[HSE06] cubic Ba2CdUO6 (barium cadmium uranium oxide) (Fm-3m): computed band gap = 3.66 eV
[r²SCAN+rVV10] Pd2HfTe3 (P21/m): electrons per atom (filled shells, Pd 4d) = 9.3, band centre from the Fermi level (filled shells, Pd 4d) = -3.08 eV, electrons per atom (filled shells, Hf 5d) = 3.0, band centre from the Fermi level (filled shells, Hf 5d) = -2.54 eV, electrons per atom (filled shells, Te 5s) = 1.8, band centre from the Fermi level (filled shells, Te 5s) = -11.22 eV
[r2SCAN] orthorhombic Pd7Cu2Ag3 intermetallic (Fmmm): unscreened plasma energy of free electrons = 5.26 eV, least unscreened plasma energy over polarisations = 4.65 eV, plasmonic quality −ε1/ε2 at 633 nm = 0.56, sunlight absorbed by an opaque piece = 32 %, daylight through a 10 nm film = 28 %, width of hyperbolic range = 0.00 eV
[r2SCAN] Ba2Ir2Sn (C2/c): plasma frequency = 1.15 eV, rms Fermi velocity = 2.81 ×10⁵ m/s, resistivity times mean free path = 122 ×10⁻¹⁶ Ω m², lowest plasma frequency = 0.69 eV, highest plasma frequency = 1.57 eV, resistivity times mean free path along best axis = 73.9 ×10⁻¹⁶ Ω m²
[r2SCAN] orthorhombic CsRuTeO6 (Imma): electrons per atom (filled shells, Cs 5p) = 6.0, band centre from the valence band top (filled shells, Cs 5p) = -6.45 eV, electrons per atom (filled shells, Ru 4d) = 5.5, band centre from the valence band top (filled shells, Ru 4d) = -4.28 eV, electrons per atom (filled shells, Te 5s) = 0.7, band centre from the valence band top (filled shells, Te 5s) = -10.54 eV
[r2SCAN] CaCd2As2 (P-3m1): mean Bader charge (Ca) = 1.46 e, mean Bader charge (Cd) = 0.50 e, mean Bader charge (As) = -1.24 e
[r2SCAN] monoclinic Ba3Ag2Al4 intermetallic (C2/m): electrons per atom (filled shells, Ba 5p) = 6.0, band centre from the Fermi level (filled shells, Ba 5p) = -13.97 eV, electrons per atom (filled shells, Ag 4d) = 9.8, band centre from the Fermi level (filled shells, Ag 4d) = -5.06 eV, electrons per atom (filled shells, Al 3p) = 2.8, band centre from the Fermi level (filled shells, Al 3p) = -1.87 eV
[r2SCAN] monoclinic HfZr2NbN4 (hafnium zirconium niobium nitride) (P2/m): absorption of a small sphere in water (400 to 700 nm) = 45 μm²/μm³, absorption of a small sphere in water (700 to 1350 nm) = 1.4 μm²/μm³